| crystal | space group | method | computed band gap E$_{g}$ [eV] |
|---|---|---|---|
| In$_{8}$SnBi$_{6}$ intermetallic | #148 | r2SCAN+rVV10 | 0.00 |
| CaLaGa4 | Immm | r²SCAN | 0.00 |
| LaSe$_{2}$S | #63 | HSE | 0.00 |
| strontium gallium phosphide (SrGaP) | #62 | HSE | 0.00 |
| CaMgBiI | R-3m | HSE | 1.89 |
| lanthanum rhodium tin boride (La$_{2}$Rh$_{5}$SnB$_{2}$) | #127 | r²SCAN | 0.00 |
| gadolinium tungsten oxide (Gd$_{2}$W$_{2}$O$_{9}$) | #63 | HSE | 3.61 |
| CsOsWO6 | Imma | HSE | 1.79 |